Calculated properties

[SCAN] Sr2OTe in P4/nmm: me* = 0.36 m_0
[PBEsol+D3(BJ)] C17H13F3O5S in P-1, at p = 2 GPa: me* = 4.46 m_0
[TM] Ca10N4SeS3 in P1: me* = 0.33 m_0
[AK13] BaSrScSbO6 in R3: me* = 0.58 m_0
[HSEsol] NaK5P2 in P3m1: me* = 0.16 m_0
[DFT-r2SCAN] pyrite-type SiN2: me* = 0.64 m_0
[DFT-r2SCAN] KNCO in R3m: me* = 0.66 m_0
[rev-vdW-DF2] Sn3SiS4Se4 in P2/m, biaxial ε∥ = +1.5%, (100) plane: me* = 0.34 m_0
[rSCAN] Li4HF3 in Pm-3m, +0.75% uniaxial strain along [111]: me* = 1.22 m_0
[MS0] Li8SnPbO8 in Amm2: me* = 0.59 m_0
[MVS] Sb4S3Se2Te in P3m1: me* = 0.25 m_0
[DFT-r2SCAN] YSc6InN8 in C2/m, (001)-plane biaxial strain: +3%, cell clamped out of plane: me* = 0.33 m_0
[DFT-r2SCAN] AgZnNbO4 in I-4, -1.5% biaxial strain in the (001) plane: me* = 0.61 m_0
[DFT-PBEsol] Na2AgTlF6 in R3, -2% biaxial strain in the (11-20) plane: me* = 0.57 m_0
[DFT-r2SCAN] CaSnO3 in R-3, biaxial ε∥ = -3%, (0001) plane: me* = 0.40 m_0
[DFT-r2SCAN] Na2Sb2SeS3 in C2/m: me* = 0.26 m_0
[DFT-r2SCAN] Y4Hf3Zr3O18 in Cm (remark: doubtful): me* = 0.98 m_0
[MN15-L] Zr4IrRh3As4 in P-43m: me* = 1.96 m_0
[DFT-PBEsol] K3RhClF5 in Cm (remark: doubtful): me* = 3.56 m_0
[GLLB-SC] Ge6SSe3Te2 in P3m1, biaxial ε∥ = +3%, (0001) plane: me* = 0.36 m_0
[SCAN+rVV10] KSrSb in P63/mmc: me* = 0.32 m_0
[rev-vdW-DF2] Ga4Al4TeSe7 in P3m1: me* = 0.47 m_0
[TASK] ZnHgSSe in P3m1, (10-10)-plane biaxial strain: -4.5%, cell clamped out of plane: me* = 0.15 m_0
[rVV10] C4H5N3O2 in P1, +2% uniaxial strain along [010], other dimensions held: me* = 2.66 m_0